Calculated properties

Cu (Fm$\bar{3}$m), complex of an interstitial B atom and a substitutional S_Cu defect, supercell of 108 sites, d$_{pair}$ = 3.45 Å, no host neighbors in common, CN(B–Cu) = 6 / RPBE on rescaled r2SCAN geometries (remark: not checked against measurements; the lone B has another site of nearly the same energy) / binding energy (positive for attraction) 0.059 eV